First-principles data

[r²SCAN] P solute atom at the [11̄0]-axis Σ3 symmetric tilt CSL boundary on the (112) plane of bcc W, solute coverage of one atom per 0.74 nm² (remark: not checked against measurements): surface binding energy of the solute relative to a substitutional site in bulk W, negative for binding, at the most stable site on either fracture surface = -3.93 eV